DFT results

- trigonal LaAlGa2 (space group P-3m1): DFT-r2SCAN density of states within about 0.2 eV of the Fermi energy 0.465 states/eV per atom
- tetragonal Ta4GaSi (space group I422): BEEF-vdW density of states within about 0.2 eV of the Fermi energy 0.558 states/eV per atom
- cubic LuCo4Ga (space group F-43m): DFT-PBEsol density of states within about 0.2 eV of the Fermi energy 1.360 states/eV per atom, spin polarization near EF -54.60 %, largest single-site spin moment (m_max) 1.114 μB
- monoclinic Zr2WTiSi4 (space group Pm): DFT-HSE06 density of states within about 0.2 eV of the Fermi energy 0.362 states/eV per atom
- CaF2-type CoSi2: DFT-PBEsol density of states within about 0.2 eV of the Fermi energy 0.343 states/eV per atom, mean magnitude of the group velocity on the Fermi surface 7.513 10⁵ m/s
- tetragonal CaRhNiSi2 (space group I-4m2), +2.4% uniaxial strain along [110]: vdW-DF3-opt2 density of states within about 0.2 eV of the Fermi energy 0.590 states/eV per atom, strain energy per atom 3.415 meV per atom, uniaxial normal stress (compression negative) 2.570 GPa
- WPtHg (space group P4/nmm), on the lattice of WPtAg: WC density of states within about 0.2 eV of the Fermi energy 0.484 states/eV per atom
- SnV3CGe3 (space group P3m1), on the lattice of SnSi3CGe3: rMS-RPBEl (remark: doubtful: the cell isn't fully relaxed) density of states within about 0.2 eV of the Fermi energy 0.498 states/eV per atom, spin polarization near EF 74.73 %, largest single-site spin moment (m_max) 1.594 μB
- tetragonal Mo2Ru (space group I4/mmm): MS2 density of states within about 0.2 eV of the Fermi energy 1.151 states/eV per atom, mean magnitude of the group velocity on the Fermi surface 4.271 10⁵ m/s
- Ti3Sn (space group Pm-3m): DFT-r2SCAN density of states within about 0.2 eV of the Fermi energy 1.216 states/eV per atom
- trigonal SnSi6C (space group P3m1): DFT-HSE06 density of states within about 0.2 eV of the Fermi energy 0.127 states/eV per atom
- orthorhombic NbRuIrMo (space group Pmmm): DFT (LDA) density of states within about 0.2 eV of the Fermi energy 0.981 states/eV per atom, mean magnitude of the group velocity on the Fermi surface 5.481 10⁵ m/s
- Ca3AuN (space group Pm-3m), -1.2% uniaxial strain along [001]: DFT-r2SCAN density of states within about 0.2 eV of the Fermi energy 0.496 states/eV per atom, strain energy per atom 1.106 meV per atom, uniaxial normal stress (compression negative) -1.349 GPa
- cubic ScZrRuFe (space group F-43m): rSCAN density of states within about 0.2 eV of the Fermi energy 0.524 states/eV per atom, mean magnitude of the group velocity on the Fermi surface 5.354 10⁵ m/s
- rhombohedral PtCoO2 (space group R-3m), -1.2% biaxial strain in the (0001) plane: vdW-DF-cx (remark: doubtful: the average over energy may be far from the value at the Fermi level itself, and can even change the other way) density of states within about 0.2 eV of the Fermi energy 0.240 states/eV per atom
- ZrTi3 (space group Cmcm): DFT-r2SCAN density of states within about 0.2 eV of the Fermi energy 1.029 states/eV per atom